Computed values

* ZrNb2Te6 (space group C2/m): r2SCAN+rVV10 magnetic moment 0.0 μB per atom
* Pt2Pd8Mg (space group No. 12): DFT-r2SCAN magnetic moment 0.1 μB per atom
* Ni6CrMo (space group No. 69): DFT-r2SCAN magnetic moment 0.0 μB per atom
* V2MnFr2O6Br2 (space group No. 35): r2SCAN+U magnetic moment 0.0 μB per atom
* Ce2NBr (space group No. 194): DFT-r2SCAN magnetic moment 0.0 μB per atom
* RhTi6Ge2 (space group No. 189): DFT-r2SCAN magnetic moment 0.0 μB per atom
* GdFrGeS4 (space group No. 19): r2SCAN+rVV10 magnetic moment 0.0 μB per atom
* PaNa2Rb2Se4 (space group No. 12): r2SCAN+rVV10 magnetic moment 0.0 μB per atom
* UAgCl6 (space group No. 12): r2SCAN+rVV10 magnetic moment 0.0 μB per atom
* Y6PbO12 (space group No. 2): DFT-r2SCAN magnetic moment 0.1 μB per atom
* Cs4EuCl6 (space group R-3c): r2SCAN+rVV10 magnetic moment 0.6 μB per atom
* In2AgLa3 (space group No. 123): DFT-r2SCAN magnetic moment 0.1 μB per atom